Calculations on the reaction Ru(cyclo[C(CH2CH3)CCHCHCH])(EtCp)* → Ru(EtCp)* + cyclo[C(CH2CH3)CCHCHCH]* on Ru(10-15) with rev-vdW-DF2 (remark: this method missed its lab check; the barrier may be too low, as DFT didn't follow the whole path) yield a transition-state energy relative to the adsorbed reactant of 1.07 eV.
Calculations on SiH2N(C(CH3)(NCH3))(CH3)* → SiHN(C(CH3)(NCH3))(CH3)* + H* on the Co/Si-terminated CoSi(100) surface with optB88-vdW//rev-vdW-DF2 (remark: the same calculation in rev-vdW-DF2 missed its lab check; the top lies below the separated reactants or products) yield a transition-state energy relative to the adsorbed reactant of 0.43 eV.